compound & system & functional & barrier height from the adsorbed reactant to the transition state [eV] \\
\hline
reaction cyclo[CH2CH2CH2CHCH2CH2CHCH]* → cod* + H* on Al/Cu-terminated η2-CuAl(001) (axes b < c < a) & cod: 1,5-cyclooctadiene & RPBE//rev-vdW-DF2 & 1.54 \\